{"formula": "Na3GaI4", "sg": "#139", "xc": "WC", "electron effective mass [m_e]": 0.29}
{"formula": "SrMgC4", "sg": "#12", "xc": "HSE06", "density [g/cm³]": 2.853, "mean distance to the nearest neighbour [Å]": 1.649, "lattice constant a [Å]": 13.69, "lattice constant b [Å]": 3.831, "lattice constant c [Å]": 7.200, "β of the conventional cell [°]": 99.49}
{"formula": "Hg3ZnSe4(100) surface", "sg": "#121", "case": "9.0 Å thick", "xc": "GAM", "remark": "doubtful: it includes the strain energy of another functional's geometry", "surface energy [J/m2]": 0.36}
{"formula": "Ba2Sc2O5", "sg": "#15", "case": "substitutional N on the O site (N_O) (site 2 of 4), sublattice concentration 1/20", "xc": "B3PW91", "calculated widest gap near the Fermi level [eV]": 2.593, "calculated gap between filled and empty levels [eV]": 2.593, "net spin moment of the cell [μB]": 1, "largest spin moment on one atom [μB]": 0.549}